Calculated properties

the reaction CH4* → CH3* + H* on Mo/N-terminated β-Mo2N(001); harmonic transition-state theory on RPBE//rev-vdW-DF2; log10 of the backward rate constant in s⁻¹ (300 °C, per site at unit coverages): 7.0; log10 of the reaction probability per collision from the gas (300 °C): -10.8
SrZrO3 (perovskite), (001) film, biaxial ε∥ = +3%, SG Pnma, pc axes a ≤ b, monodomain, 0 K, const. strain; r²SCAN+rVV10 with PBEsol's Born charges and ε∞ (remark: not checked against measurements); mean static permittivity: 60.3; static permittivity normal to the film: 31.0; static permittivity along a: 75.0; static permittivity along b: 75.0; static permittivity along c: 31.0
gas-phase dissociative ionization e⁻ + Hf(MeCp)Me(OMe) → Hf(MeCp)Me + OCH3⁺ (rearranged) + 2 e⁻; PBE0-D3(BJ)//ωB97X-D3(BJ) (remark: not checked against measurements); thermochemical threshold energy at 0 K: 12.50 eV
α-quartz silicon(IV) oxide (No. 154), phosphorus incorporated on the silicon sublattice paired with hydrogen at an interstitial site (P_Si–H_i), charge -1, spin 1/2, about C1 symmetry, nucleus: P with 1 H at 1.44 Å and 4 O at 1.67 to 1.77 Å, part of the defect and with the most spin; r²SCAN on HSE06 geometries (remark: this charge is never the stable one); net spin on the atom (in its Voronoi cell): 0.511 electrons
reaction B2* → 2 B* on Si-terminated C54-TiSi2(111); harmonic transition-state theory on rev-vdW-DF2 (remark: this method missed its lab check on barriers; the surface itself rearranges; the saddle has no imaginary mode on a rigid slab; the barrier may be too low, as DFT didn't follow the whole path); log10 of the backward rate constant in s⁻¹ (300 °C, per site at unit coverages): 1.9
metallic silver (No. 225), pure shear stress on the (111) plane in the [11-2] direction; r²SCAN (remark: this method missed its lab check; so low a stress is rough, and there may be a later peak); ideal shear strength (first peak of the true stress): 1.25 GPa; ratio of the ideal strength to the shear modulus: 0.069
gaseous pyridazine; binary-encounter-Bethe (BEB) theory on Hartree-Fock orbitals with an ωB97M-V threshold (remark: not checked against measurements); electron energy at the peak of the ionization cross section: 80 eV
nitrogen-on-oxygen substitutional defect in InGaZnO4 (amorphous), parent site O, CN = 4: Zn (1.91 Å), In (2.16, 2.16, 2.29 Å); HSE (remark: a learned potential made the glass; not checked against measurements, and a related check on crystals missed; a single hole may be bound too weakly; one site in one model); transition level below conduction band (+1/0): 1.34 eV; transition level below conduction band (0/-1): 1.01 eV; transition level above valence band (+1/0): 1.14 eV; transition level above valence band (0/-1): 1.47 eV